Relaxed structures from a DFT study of Bi on Ge's site at the perfect screw dislocation in Ge (Fd-3m)

They can include metastable forms and reference structures, such as a clean host or a free molecule. Learned potentials proposed many of the starting structures, and made any amorphous part.

The defect in the dipole's cell (BiGe575, charge +1), relaxed in r2SCAN:
576
Lattice="21.2816 -19.7002 2.0054 20.7081 19.7002 -2.014 0 0 16.0607" pbc="T T T"
Ge 30.172 10.257 -1.004
Ge 27.837 9.488 -0.772
Ge 13.868 6.902 -0.658
Ge 13.873 9.36 -0.724
Ge 25.52 6.2 -0.557
Ge 16.189 10.206 -0.583
Ge 23.174 10.289 -0.565
Ge 16.189 12.667 -0.551
Ge 25.487 13.594 -0.607
Ge 18.553 6.139 -0.486
Ge 20.867 6.985 -0.475
Ge 20.857 9.444 -0.522
Ge 23.167 12.75 -0.515
Ge 18.503 13.508 -0.474
Ge 18.585 3.681 -0.339
Ge 18.48 15.966 -0.34
Ge 20.785 16.823 -0.316
Ge 20.724 19.278 -0.06
Ge 16.446 0.38 -0.03
Ge 40.819 0.405 0
Ge 14.189 -0.474 0.051
Ge 5.841 0.473 0.083
Ge 25.725 -3.69 0.415
Ge 14.114 -2.937 0.375
Bi 30.16 0.527 0.398
Ge 5.717 2.921 0.372
Ge 36.082 3.624 0.39
Ge 33.763 2.756 0.507
Ge 28.045 -2.866 0.56
Ge 8.049 3.67 0.629
Ge 11.826 -6.293 0.747
Ge 11.835 -3.874 0.668
Ge 8.047 6.149 0.733
Ge 30.461 -6.971 0.875
Ge 31.352 6.982 0.878
Ge 10.361 9.418 1.012
Ge 31.358 9.443 0.952
Ge 9.472 -6.982 1.084
Ge 10.361 6.951 1.092
Ge 32.775 -6.169 1.23
Ge 28.994 6.308 1.229
Ge 12.697 10.19 1.236
Ge 32.778 -3.686 1.339
Ge 28.975 3.887 1.313
Ge 26.674 10.296 1.287
Ge 26.674 12.764 1.347
Ge 7.065 -2.773 1.438
Ge 12.753 2.798 1.406
Ge 15.052 6.106 1.399
Ge 17.363 9.401 1.441
Ge 24.349 9.476 1.424
Ge 15.014 13.482 1.444
Ge 22.04 6.17 1.541
Ge 17.371 6.942 1.494
Ge 24.354 7.016 1.461
Ge 19.679 10.244 1.484
Ge 19.671 12.703 1.527
Ge 21.984 13.547 1.517
Ge 4.751 -3.638 1.561
Ge 35.112 -2.941 1.584
Ge 26.701 2.923 1.593
Ge 15.071 3.644 1.552
Ge 10.755 -0.566 1.674
Ge 19.758 2.857 1.705
Ge 22.063 3.71 1.682
Ge 21.953 16.004 1.66
Ge 34.989 -0.494 1.869
Ge 26.612 0.459 1.944
Ge 17.537 -0.454 2.039
Ge 24.355 -0.403 2.017
Ge 2.296 0.44 1.984
Ge 12.971 0.37 1.965
Ge 19.836 0.404 1.988
Ge 37.307 0.375 1.979
Ge 6.977 -0.338 2.113
Ge 20.045 -16.84 2.27
Ge 22.349 -15.984 2.294
Ge 22.228 -3.703 2.31
Ge 17.592 -2.911 2.281
Ge 37.26 2.823 2.349
Ge 22.322 -13.526 2.432
Ge 19.95 -7.003 2.441
Ge 15.285 -3.754 2.385
Ge 24.534 -2.851 2.357
Ge 4.547 3.74 2.386
Ge 17.66 -12.766 2.473
Ge 24.637 -12.687 2.511
Ge 17.647 -10.304 2.528
Ge 24.632 -10.227 2.546
Ge 19.965 -9.463 2.484
Ge 15.301 -6.211 2.524
Ge 22.265 -6.161 2.453
Ge 15.337 -13.606 2.564
Ge 26.95 -6.927 2.626
Ge 10.625 -2.891 2.614
Ge 12.987 -9.492 2.735
Ge 26.95 -9.385 2.689
Ge 12.988 -7.042 2.742
Ge 29.298 -3.655 2.709
Ge 32.56 3.648 2.661
Ge 29.289 -6.132 2.82
Ge 9.202 3.008 2.763
Ge 32.545 6.119 2.802
Ge 9.105 0.598 3.047
Ge 30.173 10.273 3.019
Ge 33.983 -7.056 3.233
Ge 8.299 -6.126 3.163
Ge 11.55 6.113 3.171
Ge 8.315 -3.652 3.282
Ge 30.032 0.655 3.303
Ge 30.202 3.073 3.254
Ge 11.553 3.642 3.316
Ge 27.835 7.039 3.299
Ge 13.867 9.395 3.296
Ge 27.84 9.497 3.278
Ge 31.608 -2.888 3.368
Ge 13.874 6.93 3.363
Ge 16.191 10.213 3.431
Ge 23.171 10.28 3.447
Ge 25.483 13.581 3.395
Ge 18.546 6.131 3.526
Ge 25.518 6.206 3.467
Ge 20.861 6.978 3.536
Ge 20.854 9.437 3.489
Ge 16.185 12.671 3.462
Ge 23.166 12.74 3.495
Ge 18.499 13.516 3.542
Ge 36.286 -3.759 3.588
Ge 3.547 -2.836 3.629
Ge 16.262 2.817 3.619
Ge 25.534 3.746 3.599
Ge 38.593 -2.912 3.69
Ge 23.229 2.893 3.714
Ge 18.574 3.671 3.672
Ge 18.476 15.975 3.678
Ge 20.781 16.827 3.703
Ge 38.542 -0.455 3.929
Ge 27.886 -0.369 3.937
Ge 3.384 -0.392 3.981
Ge 20.989 -0.424 4.03
Ge 16.307 0.371 3.991
Ge 23.266 0.44 4.007
Ge 33.967 0.379 4.008
Ge 40.842 0.403 3.983
Ge 20.703 19.281 3.98
Ge 13.988 -0.489 4.1
Ge 5.641 0.46 4.064
Ge 23.525 -16.807 4.274
Ge 18.866 -16.027 4.313
Ge 18.758 -3.734 4.306
Ge 21.062 -2.879 4.285
Ge 18.786 -6.191 4.443
Ge 25.727 -3.654 4.435
Ge 14.111 -2.937 4.389
Ge 31.78 -0.595 4.402
Ge 5.715 2.922 4.389
Ge 36.075 3.647 4.424
Ge 18.834 -13.567 4.46
Ge 25.808 -13.503 4.521
Ge 21.151 -12.722 4.45
Ge 21.139 -10.262 4.495
Ge 23.458 -9.421 4.538
Ge 16.472 -7.03 4.519
Ge 23.446 -6.96 4.488
Ge 14.169 -12.786 4.623
Ge 16.479 -9.489 4.552
Ge 25.766 -6.119 4.588
Ge 11.778 -3.685 4.645
Ge 28.045 -2.804 4.567
Ge 33.756 2.803 4.573
Ge 28.13 -12.689 4.696
Ge 14.163 -10.329 4.692
Ge 28.129 -10.233 4.712
Ge 11.781 -6.164 4.749
Ge 7.993 3.859 4.685
Ge 8.002 6.278 4.764
Ge 30.467 -6.99 4.896
Ge 31.356 6.958 4.885
Ge 30.458 -9.451 4.967
Ge 10.366 9.425 5.027
Ge 31.355 9.425 4.961
Ge 9.465 -6.961 5.111
Ge 10.357 6.964 5.101
Ge 32.823 -6.303 5.226
Ge 32.834 -3.882 5.305
Ge 29.034 6.184 5.259
Ge 12.696 10.203 5.279
Ge 26.654 10.325 5.304
Ge 7.076 -2.815 5.418
Ge 29.022 3.71 5.382
Ge 15.051 6.088 5.41
Ge 24.342 9.476 5.441
Ge 26.656 12.779 5.368
Ge 12.764 2.76 5.453
Ge 17.369 6.936 5.509
Ge 24.343 7.016 5.479
Ge 17.364 9.398 5.454
Ge 19.682 10.242 5.497
Ge 19.676 12.703 5.537
Ge 15.019 13.481 5.466
Ge 21.991 13.551 5.528
Ge 4.757 -3.659 5.561
Ge 35.113 -2.939 5.596
Ge 26.698 2.928 5.618
Ge 15.08 3.622 5.571
Ge 22.029 6.174 5.555
Ge 9.074 0.551 5.687
Ge 19.749 2.859 5.717
Ge 22.054 3.716 5.695
Ge 21.965 16.011 5.669
Ge 35.197 -0.475 5.914
Ge 26.776 0.482 5.948
Ge 17.528 -0.457 6.006
Ge 6.859 -0.387 5.977
Ge 24.474 -0.394 6.027
Ge 19.809 0.404 5.979
Ge 37.454 0.377 6
Ge 12.853 0.326 6.129
Ge 2.294 0.438 6.051
Ge 20.05 -16.844 6.279
Ge 22.355 -15.994 6.304
Ge 22.236 -3.693 6.329
Ge 17.583 -2.912 6.287
Ge 22.328 -13.535 6.445
Ge 15.279 -3.76 6.403
Ge 24.546 -2.841 6.385
Ge 37.285 2.821 6.355
Ge 4.544 3.74 6.398
Ge 17.66 -12.755 6.493
Ge 24.643 -12.693 6.525
Ge 17.65 -10.295 6.545
Ge 19.968 -9.455 6.503
Ge 19.955 -6.996 6.461
Ge 15.299 -6.218 6.531
Ge 22.271 -6.153 6.471
Ge 15.342 -13.593 6.594
Ge 24.631 -10.235 6.56
Ge 26.947 -6.958 6.634
Ge 9.203 2.874 6.63
Ge 12.979 -9.494 6.719
Ge 26.958 -9.423 6.696
Ge 12.977 -7.034 6.705
Ge 29.271 -3.676 6.696
Ge 32.51 3.642 6.706
Ge 29.272 -6.146 6.828
Ge 10.626 -3.019 6.778
Ge 32.525 6.117 6.829
Ge 31.747 -0.642 7.01
Ge 30.171 10.258 7.027
Ge 10.725 -0.611 7.063
Ge 8.277 -6.122 7.189
Ge 31.628 -3.054 7.24
Ge 11.53 6.107 7.178
Ge 33.983 -7.042 7.295
Ge 8.276 -3.653 7.331
Ge 11.513 3.634 7.299
Ge 27.825 7.046 7.265
Ge 13.876 9.355 7.303
Ge 27.834 9.495 7.262
Ge 30.202 2.88 7.381
Ge 13.869 6.898 7.371
Ge 16.191 10.203 7.445
Ge 25.485 13.597 7.424
Ge 18.552 6.14 7.544
Ge 25.516 6.203 7.476
Ge 20.856 9.445 7.508
Ge 23.173 10.29 7.465
Ge 16.192 12.663 7.476
Ge 23.166 12.751 7.515
Ge 36.287 -3.762 7.595
Ge 3.569 -2.838 7.633
Ge 16.279 2.826 7.646
Ge 25.524 3.746 7.622
Ge 20.865 6.986 7.555
Ge 18.506 13.506 7.555
Ge 38.591 -2.912 7.714
Ge 23.219 2.895 7.722
Ge 18.584 3.682 7.692
Ge 18.484 15.964 7.688
Ge 20.789 16.822 7.713
Ge 33.877 0.326 7.877
Ge 38.549 -0.458 7.991
Ge 3.526 -0.39 8.002
Ge 20.965 -0.423 8.021
Ge 27.844 -0.394 8.044
Ge 16.443 0.38 8.001
Ge 23.26 0.439 7.977
Ge 40.827 0.406 8.024
Ge 20.731 19.278 7.965
Ge 14.187 -0.474 8.082
Ge 5.843 0.473 8.112
Ge 23.519 -16.805 8.298
Ge 18.879 -16.02 8.324
Ge 18.749 -3.728 8.318
Ge 21.054 -2.877 8.297
Ge 30.063 0.551 8.316
Ge 25.743 -3.669 8.448
Ge 14.113 -2.937 8.405
Ge 5.717 2.921 8.402
Ge 36.081 3.627 8.423
Ge 18.843 -13.563 8.471
Ge 25.811 -13.503 8.545
Ge 21.156 -12.72 8.461
Ge 21.143 -10.263 8.508
Ge 16.463 -7.03 8.536
Ge 23.448 -6.964 8.502
Ge 18.778 -6.187 8.456
Ge 33.767 2.76 8.546
Ge 14.15 -12.773 8.642
Ge 16.473 -9.489 8.569
Ge 23.459 -9.422 8.552
Ge 25.768 -6.131 8.598
Ge 28.061 -2.824 8.595
Ge 14.145 -10.305 8.706
Ge 11.834 -3.874 8.699
Ge 8.049 3.669 8.659
Ge 28.124 -12.668 8.763
Ge 28.126 -10.216 8.757
Ge 11.825 -6.293 8.778
Ge 8.047 6.148 8.763
Ge 30.465 -6.981 8.904
Ge 31.349 6.977 8.906
Ge 30.464 -9.447 8.984
Ge 10.362 9.414 9.043
Ge 31.358 9.438 8.981
Ge 9.471 -6.982 9.114
Ge 10.361 6.948 9.123
Ge 28.996 6.285 9.248
Ge 32.786 -6.195 9.256
Ge 28.985 3.863 9.324
Ge 12.702 10.177 9.265
Ge 26.671 10.303 9.318
Ge 32.796 -3.724 9.353
Ge 12.753 2.799 9.437
Ge 15.051 6.107 9.43
Ge 26.672 12.769 9.378
Ge 7.065 -2.772 9.468
Ge 17.37 6.943 9.525
Ge 24.35 7.019 9.493
Ge 17.363 9.402 9.472
Ge 24.347 9.479 9.455
Ge 19.679 10.245 9.516
Ge 15.019 13.475 9.472
Ge 21.983 13.547 9.548
Ge 4.75 -3.636 9.592
Ge 35.12 -2.946 9.609
Ge 26.707 2.923 9.624
Ge 15.071 3.645 9.584
Ge 22.037 6.172 9.572
Ge 19.67 12.703 9.559
Ge 10.754 -0.566 9.704
Ge 19.755 2.858 9.737
Ge 22.059 3.713 9.714
Ge 21.952 16.005 9.691
Ge 35.027 -0.494 9.887
Ge 24.37 -0.399 10.035
Ge 2.302 0.44 10.012
Ge 12.97 0.371 9.997
Ge 19.828 0.405 10.02
Ge 37.334 0.376 10.002
Ge 26.629 0.459 9.957
Ge 17.531 -0.454 10.071
Ge 6.976 -0.338 10.144
Ge 20.048 -16.839 10.298
Ge 22.352 -15.983 10.323
Ge 22.23 -3.701 10.339
Ge 17.59 -2.911 10.312
Ge 15.283 -3.755 10.415
Ge 24.536 -2.846 10.385
Ge 37.27 2.824 10.375
Ge 4.548 3.74 10.416
Ge 22.323 -13.525 10.462
Ge 17.66 -12.764 10.504
Ge 24.637 -12.686 10.54
Ge 19.966 -9.461 10.515
Ge 19.952 -7.002 10.471
Ge 22.266 -6.158 10.483
Ge 15.339 -13.605 10.595
Ge 17.648 -10.303 10.558
Ge 24.633 -10.226 10.576
Ge 15.299 -6.212 10.554
Ge 10.625 -2.891 10.645
Ge 26.951 -9.384 10.718
Ge 26.954 -6.927 10.653
Ge 29.31 -3.662 10.723
Ge 32.553 3.65 10.679
Ge 12.985 -9.494 10.765
Ge 12.986 -7.044 10.772
Ge 29.293 -6.136 10.845
Ge 9.201 3.007 10.794
Ge 32.548 6.119 10.829
Ge 30.093 0.599 10.949
Ge 30.173 10.273 11.046
Ge 9.104 0.598 11.078
Ge 8.298 -6.125 11.193
Ge 30.205 3.008 11.236
Ge 11.55 6.113 11.203
Ge 33.992 -7.074 11.259
Ge 8.315 -3.651 11.313
Ge 11.553 3.642 11.347
Ge 27.836 7.038 11.311
Ge 13.866 9.395 11.331
Ge 27.841 9.495 11.301
Ge 31.633 -2.93 11.364
Ge 13.874 6.93 11.397
Ge 25.482 13.582 11.427
Ge 25.519 6.208 11.495
Ge 20.853 9.438 11.521
Ge 16.191 10.212 11.464
Ge 23.17 10.281 11.479
Ge 16.184 12.671 11.495
Ge 23.165 12.741 11.527
Ge 36.294 -3.767 11.611
Ge 25.533 3.748 11.621
Ge 18.545 6.132 11.558
Ge 20.86 6.979 11.568
Ge 18.498 13.515 11.574
Ge 38.599 -2.916 11.718
Ge 3.546 -2.835 11.661
Ge 16.261 2.818 11.651
Ge 23.229 2.895 11.742
Ge 18.572 3.672 11.704
Ge 18.475 15.975 11.711
Ge 20.78 16.827 11.736
Ge 27.974 -0.352 11.899
Ge 38.564 -0.457 11.95
Ge 3.382 -0.391 12.013
Ge 16.305 0.372 12.024
Ge 23.272 0.441 12.023
Ge 34.009 0.381 12.005
Ge 40.858 0.403 12.01
Ge 20.701 19.281 12.015
Ge 13.987 -0.489 12.132
Ge 20.993 -0.423 12.056
Ge 5.639 0.46 12.096
Ge 31.802 -0.592 12.218
Ge 23.526 -16.807 12.303
Ge 18.873 -16.025 12.342
Ge 18.758 -3.733 12.336
Ge 21.063 -2.878 12.313
Ge 14.111 -2.937 12.42
Ge 5.714 2.923 12.42
Ge 36.085 3.651 12.448
Ge 18.838 -13.565 12.489
Ge 21.154 -12.72 12.48
Ge 21.141 -10.259 12.524
Ge 16.473 -7.029 12.549
Ge 23.451 -6.956 12.516
Ge 18.787 -6.19 12.472
Ge 25.74 -3.646 12.456
Ge 25.809 -13.503 12.55
Ge 16.48 -9.488 12.581
Ge 23.461 -9.418 12.568
Ge 25.772 -6.113 12.614
Ge 28.06 -2.785 12.571
Ge 33.769 2.808 12.577
Ge 14.169 -12.783 12.652
Ge 28.13 -12.69 12.726
Ge 14.165 -10.328 12.721
Ge 28.129 -10.233 12.741
Ge 11.778 -3.685 12.675
Ge 7.993 3.859 12.716
Ge 11.781 -6.164 12.779
Ge 8.002 6.279 12.795
Ge 30.467 -6.992 12.923
Ge 31.358 6.962 12.906
Ge 30.458 -9.453 12.997
Ge 31.356 9.428 12.989
Ge 9.465 -6.961 13.14
Ge 10.357 6.967 13.132
Ge 10.365 9.428 13.059
Ge 32.829 -6.323 13.248
Ge 32.846 -3.907 13.316
Ge 29.019 3.708 13.334
Ge 29.036 6.182 13.265
Ge 12.694 10.209 13.314
Ge 26.657 10.32 13.331
Ge 7.075 -2.815 13.45
Ge 15.05 6.089 13.444
Ge 26.657 12.775 13.398
Ge 12.764 2.76 13.484
Ge 17.369 6.937 13.541
Ge 24.345 7.015 13.508
Ge 17.363 9.399 13.487
Ge 24.343 9.475 13.472
Ge 19.682 10.243 13.529
Ge 15.016 13.483 13.499
Ge 4.756 -3.658 13.593
Ge 35.12 -2.95 13.617
Ge 26.701 2.928 13.636
Ge 15.079 3.623 13.603
Ge 22.031 6.174 13.585
Ge 19.675 12.703 13.57
Ge 21.99 13.551 13.56
Ge 9.073 0.551 13.719
Ge 19.751 2.859 13.747
Ge 22.055 3.716 13.724
Ge 21.963 16.011 13.702
Ge 35.232 -0.483 13.914
Ge 26.805 0.475 13.904
Ge 17.533 -0.457 14.036
Ge 6.858 -0.387 14.008
Ge 24.491 -0.394 14.034
Ge 19.816 0.404 14.007
Ge 37.48 0.378 14.018
Ge 2.293 0.438 14.084
Ge 12.853 0.326 14.161
Ge 20.055 -16.844 14.308
Ge 22.359 -15.993 14.334
Ge 17.585 -2.911 14.317
Ge 15.28 -3.759 14.433
Ge 22.239 -3.692 14.356
Ge 24.552 -2.842 14.406
Ge 37.289 2.819 14.38
Ge 4.543 3.741 14.43
Ge 22.33 -13.534 14.475
Ge 17.664 -12.752 14.522
Ge 19.97 -9.453 14.532
Ge 19.957 -6.995 14.49
Ge 22.273 -6.152 14.499
Ge 15.346 -13.588 14.621
Ge 24.644 -12.692 14.555
Ge 17.652 -10.292 14.574
Ge 24.633 -10.234 14.59
Ge 15.3 -6.216 14.561
Ge 12.98 -9.491 14.748
Ge 26.959 -9.421 14.725
Ge 12.978 -7.032 14.735
Ge 26.949 -6.955 14.661
Ge 29.271 -3.665 14.704
Ge 9.203 2.874 14.661
Ge 32.557 3.681 14.716
Ge 10.627 -3.019 14.808
Ge 31.883 -0.701 14.804
Ge 29.275 -6.138 14.854
Ge 32.539 6.15 14.854
Ge 10.725 -0.611 15.094
Ge 8.277 -6.123 15.219
Ge 31.638 -3.07 15.244
Ge 11.53 6.108 15.209
Ge 33.977 -7.033 15.333
Ge 11.512 3.635 15.33
Ge 27.831 7.036 15.285
Ge 8.276 -3.654 15.362
Ge 30.22 3.064 15.366
Ge 36.281 -3.76 15.628
Ge 25.529 3.742 15.643
Ge 38.586 -2.911 15.747
Ge 3.568 -2.838 15.666
Ge 16.281 2.825 15.677
Ge 23.223 2.893 15.75
Ge 33.913 0.324 15.866
Ge 38.538 -0.458 16.029
Ge 3.524 -0.39 16.035
Ge 20.977 -0.423 16.047
Ge 23.279 0.436 15.997
Ge 27.707 -0.464 16.057
Ge 23.518 -16.805 16.33
Ge 18.753 -3.725 16.347
Ge 21.06 -2.876 16.325
Ge 18.882 -16.02 16.353
Ge 18.843 -13.564 16.5
Ge 21.156 -12.722 16.491
Ge 21.14 -10.265 16.538
Ge 23.441 -6.972 16.532
Ge 18.782 -6.184 16.486
Ge 25.811 -13.501 16.576
Ge 16.479 -9.482 16.598
Ge 23.457 -9.428 16.582
Ge 16.467 -7.025 16.566
Ge 25.761 -6.146 16.628
Ge 14.165 -12.756 16.67
Ge 14.152 -10.292 16.735
Ge 28.124 -12.666 16.794
Ge 28.126 -10.212 16.788
Ge 30.462 -9.44 17.015
